[PBEsol] AlB2-type vanadium diboride, substitutional Gd on the vanadium site, 1 in 8: ΔE_sub = 2.47 eV